Boltzmann equation in r2SCAN+U gives Ag₂BiNi₂V₂O₈(AsO₄) in #142 (temperature: 150) (remark: without scattering by spins) a r2SCAN+U BTE lattice thermal conductivity κ_lat at 150 K, averaged over x, y and z of 1.30 W m⁻¹ K⁻¹, a minimum over directions of the lattice thermal conductivity κl at 150 K from Boltzmann transport using r2SCAN with a Hubbard U correction of 1.20 W m⁻¹ K⁻¹ and a r2SCAN+U Boltzmann-transport phonon thermal conductivity anisotropy factor (highest/lowest direction) at T = 150 K of 1.13.